Y7Te8I5 (P1, triclinic) | r2SCAN+rVV10 | bulk modulus 26 GPa
Cu3Sr4Sb4S12(1-10) surface (P1, triclinic) | r2SCAN+rVV10 | surface energy 0.64 J/m²
Na (P42/mnm), (310) surface | DFT (r2SCAN) | surface energy 0.24 J/m²; vs experiment: Na (bcc, Im-3m): mean surface energy = 0.273 J/m² (polycrystal, ultrasonic measurement)
BiCu6Ca6SbP4 (P-6, hexagonal) | r2SCANh | density 4.88 g/cm³ | energy above competing phases 48 meV/atom